Simulation summary

Calculations on Zr2WSiO8 (No. 160) with HSE06 hybrid DFT (remark: doubtful: a missing or small moment may come from starting with too little spin, or none) yield a calculated E_g of 0.00 eV. Calculations on TiGe3O8 (No. 71) with DFT-LDA yield a calculated E_g of 1.30 eV. Calculations on CaPbF4 (R-3m) with r2SCAN meta-GGA yield a calculated E_g of 4.97 eV. With B3LYP, we obtain for TaVO5 (No. 26) a calculated E_g of 3.21 eV.